At the ωB97M(2) with measured sublimation enthalpies and rev-vdW-DF2's formation energy of the solid level, the reaction 3 Ir(CH2CHCH2)3(g) + 5 SiH3N(CH3)2(g) → Ir3Si5(s) + 32/3 CH3CHCH2(g) + 5 HCN(g) + 21/2 H2(g) (remark: the same calculation in ωB97M-V missed its lab check) shows a heat of reaction at 298 K (ΔH) of 0.78 eV.

At the ωB97M-V with measured sublimation enthalpies level, the reaction RuCl2(CO)3(g) + 2/3 SiH3CH3(g) → Ru(s) + 2/3 SiCl3CH3(g) + 3 CO(g) + H2(g) (remark: this method missed its lab check) shows a heat of reaction at 298 K (ΔH) of -1.20 eV.

According to ωB97M(2) with measured sublimation enthalpies and rev-vdW-DF2's formation energy of the solid, the reaction Co(acac)2(g) + 2 SiH3CH3(g) → CoSi2(s) + 4 C2H2(g) + 4 CO(g) + 9 H2(g) (acac: acetylacetonate) (remark: the same calculation in ωB97M-V missed its lab check) has a heat of reaction at 298 K (ΔH) of 12.67 eV.

According to ωB97M(2) with measured sublimation enthalpies, the reaction Mo(PhEt)2(g) → Mo(s) + 2 cyclo[C(CHCH2)CHCHCHCHCH](g) + 2 H2(g) (PhEt: ethylbenzene) (remark: the same calculation in ωB97M-V missed its lab check) has a heat of reaction at 298 K (ΔH) of 1.57 eV.

According to CCSD(T) with measured sublimation enthalpies and rev-vdW-DF2's formation energy of the solid, the reaction TiCpCl3(g) + 7/6 Si3H8(g) → TiSi2(s) + CpH(g) + 3/2 SiCl2(g) + 25/6 H2(g) has a heat of reaction at 298 K (ΔH) of 1.99 eV.

At the CCSD(T) with measured sublimation enthalpies and rev-vdW-DF2's formation energy of the solid level, the reaction TiCpCl3(g) + 12 Al(CH3)2Cl(g) → Al3Ti(s) + 6 Al(CH3)Cl2(g) + 3 AlCl(g) + 5/2 C2H2(g) + 18 CH3(g) shows a heat of reaction at 298 K (ΔH) of 40.30 eV.

According to ωB97M(2) with measured sublimation enthalpies, the reaction Ir(MeCp)(chd)(g) → Ir(s) + chd(g) + cyclo[C(CH2)CHCHCHCH](g) + 1/2 H2(g) (chd: 1,3-cyclohexadiene) (remark: the same calculation in ωB97M-V missed its lab check) has a heat of reaction at 298 K (ΔH) of 1.98 eV.

At the ωB97M(2) with measured sublimation enthalpies and rev-vdW-DF2's formation energy of the solid level, the reaction 3 Mo(CO)6(g) + SiH3N(CH3)2(g) → Mo3Si(s) + CH3NCH2(g) + 18 CO(g) + 2 H2(g) (remark: the same calculation in ωB97M-V missed its lab check) shows a heat of reaction at 298 K (ΔH) of 9.12 eV.